We ran HSE06 on orthorhombic RbAl$_{3}$SiSb$_{2}$ (Ama2) and found that its theoretical bandgap is 0.34 eV. We ran HSE06 on monoclinic As$_{2}$O$_{5}$ (P2$_{1}$/c) and found that its theoretical bandgap is 3.28 eV. We ran HSE06 on orthorhombic MgPt$_{3}$O$_{6}$ (Cmmm) and found that its theoretical bandgap is 1.33 eV. When monoclinic MoGeAs (Cm) is calculated with HSE06, the theoretical bandgap is 0.00 eV. When Rb2Pt (Fm-3m) is calculated with G0W0 with spin-orbit coupling, the theoretical bandgap is 2.45 eV. When tetragonal InTaO$_{3}$ (P4mm) (no spin) is calculated with r²SCANh, the theoretical bandgap is 2.03 eV. We ran HSE06 on La2RhIrO6 (C2/m) and found that its theoretical bandgap is 1.79 eV. We ran r²SCAN+rVV10 on orthorhombic ordered In$_{0.4}$Al$_{0.6}$Sb (Cmc2$_{1}$) and found that its theoretical bandgap is 1.04 eV. When monoclinic BaWO$_{3}$F$_{2}$ (P2$_{1}$) (start: r²SCAN) is calculated with GW (G₀W₀@r²SCAN), the theoretical bandgap is 6.04 eV. When monoclinic Bi$_{8}$SiF$_{6}$ (C2/c) is calculated with r2SCAN, the theoretical bandgap is 0.40 eV. We ran HSE06 on trigonal LiYMg$_{18}$Se$_{20}$ (P3m1) and found that its theoretical bandgap is 0.15 eV. We ran HSE06 on orthorhombic SrV$_{2}$O$_{6}$ (Pnma) and found that its theoretical bandgap is 4.33 eV.